Calculated properties

YRh3Sn2 (#183) by LDA → density of states within about 0.4 eV of the Fermi level 0.346 states/eV per atom
MgLaCuZn (#216), Cu_Mg⁰ defect, supercell of 32 atoms by r2SCAN+rVV10+SOC → density of states within about 0.4 eV of the Fermi level 0.534 states/eV per atom
Mg5Ag2Zn (#55), Ga_Zn defect, on 1 of 4 sublattice sites by HSE06 → density of states within about 0.4 eV of the Fermi level 0.252 states/eV per atom
Fe2SSe (#99) by vdW-DF3-opt2 (remark: doubtful) → density of states within about 0.4 eV of the Fermi level 0.696 states/eV per atom
Sc5As4Se (#87), V_Sc⁰ defect (next to 5 As and 1 Se), supercell of 30 atoms by HISS → density of states within about 0.4 eV of the Fermi level 0.052 states/eV per atom
Sn4SbAs2 (#121), Cd_Sb defect, on 1 of 5 sublattice sites by LDA → density of states within about 0.4 eV of the Fermi level 0.295 states/eV per atom
Ba6NO3F2 (#12), Cs_Ba defect (site 2 of 2), on 1 of 18 sublattice sites by r2SCAN → density of states within about 0.4 eV of the Fermi level 0.162 states/eV per atom
RhPd2In4 (I4/mmm), neutral Pd-on-Rh antisite, 28-atom cell by HSE06 → density of states within about 0.4 eV of the Fermi level 0.352 states/eV per atom
Zr5AlC2 (#187) by r2SCAN → density of states within about 0.4 eV of the Fermi level 0.495 states/eV per atom
Zr3TiSeTe7 (#156) by MS-PBEl → density of states within about 0.4 eV of the Fermi level 0.381 states/eV per atom
Pt7PdGe2Si6 (#6) by r2SCAN → density of states within about 0.4 eV of the Fermi level 0.248 states/eV per atom
SrLaCu2As2 (#164), Xe_i⁰ defect, supercell of 24 atoms by HSE06 → density of states within about 0.4 eV of the Fermi level 0.294 states/eV per atom
Ni4Cu3Al (#25) by r2SCAN+rVV10+SOC → density of states within about 0.4 eV of the Fermi level 0.759 states/eV per atom
NbCrCo (#38), V_Cr⁰ defect (site 2 of 3), supercell of 36 atoms by HISS → density of states within about 0.4 eV of the Fermi level 0.698 states/eV per atom
Mg5Pd2Cu (#55), Al_Mg defect (13-fold site), on 1 of 20 sublattice sites by HISS → density of states within about 0.4 eV of the Fermi level 0.276 states/eV per atom
Y2ZrN3 (#139), O_i⁰ defect, supercell of 30 atoms by BEEF-vdW → density of states within about 0.4 eV of the Fermi level 0.142 states/eV per atom
Ba2SiGe3 (#44) by PBEsol → density of states within about 0.4 eV of the Fermi level 0.486 states/eV per atom
BaGa3Al4 (#123), La_Ba defect, on 1 of 4 sublattice sites by HSE12 → density of states within about 0.4 eV of the Fermi level 0.219 states/eV per atom
Ba3NiRu2Ir3As6 (#22) by SOGGA → density of states within about 0.4 eV of the Fermi level 0.579 states/eV per atom
Ta5GaSi2 (Fmmm), Zn substituting for Ga, 1 in 4 by HSEsol → density of states within about 0.4 eV of the Fermi level 0.202 states/eV per atom
Mg4Pt5Al (#123) by r2SCAN+D3(BJ) → density of states within about 0.4 eV of the Fermi level 0.227 states/eV per atom
W6As11Br (#8) by PBEsol → density of states within about 0.4 eV of the Fermi level 0.502 states/eV per atom
ZrNi2Si2 (#139), Ag_Zr defect, on 1 of 5 sublattice sites by r2SCAN+SOC → density of states within about 0.4 eV of the Fermi level 0.538 states/eV per atom
MnNi3S4 (P-43m), Se substituting for S, 1 in 16 by HSE06 → density of states within about 0.4 eV of the Fermi level 0.366 states/eV per atom